Calculated properties

compound & space group & case & theory & mean radial displacement of the defect's first coordination shell (positive outward) [Å] & displacement d_max of the most displaced host atom [Å] \\
\hline
orthorhombic PtSi & Pnma & neutral Si-on-Pt antisite, 32-atom cell & GGA-PBE & 0.019 & 0.258 \\
CuAl2-type chromium diantimonide & - & Vac(Sb)^0 defect, 24-atom cell & GGA-PBE & 0.108 & 0.162 \\